| crystal | symmetry | theory | result |
|---|---|---|---|
| monoclinic strontium iron oxide SrFe₂O₄ | No. 11 | r2SCAN+U | electrons per atom (filled shells, Fe 3d) 5.7; band centre from the valence band top (filled shells, Fe 3d) -5.78 eV; electrons per atom (filled shells, O 2p) 5.2; band centre from the valence band top (filled shells, O 2p) -2.68 eV |
| rhombohedral FeC₄O₄·2H₂O | No. 148 | r2SCAN+U+rVV10 | electrons per atom (filled shells, Fe 3d) 6.1; band centre from the valence band top (filled shells, Fe 3d) -3.59 eV; electrons per atom (filled shells, H 1s) 0.4; band centre from the valence band top (filled shells, H 1s) -9.17 eV; electrons per atom (filled shells, C 2p) 2.2; band centre from the valence band top (filled shells, C 2p) -7.11 eV |
| monoclinic aluminum bromide AlBr₃ | No. 14 | r2SCAN+rVV10 | electrons per atom (filled shells, Al 3p) 1.5; electrons per atom (filled shells, Br 4p) 5.3; band centre from the valence band top (filled shells, Br 4p) -1.66 eV |
| monoclinic CdV₂O₁₀P₂ | No. 14 | r2SCAN+U | electrons per atom (filled shells, Cd 4d) 9.9; band centre from the valence band top (filled shells, Cd 4d) -7.87 eV; electrons per atom (filled shells, V 3d) 3.0; band centre from the valence band top (filled shells, V 3d) -3.43 eV; electrons per atom (filled shells, P 3p) 1.0; band centre from the valence band top (filled shells, P 3p) -6.59 eV |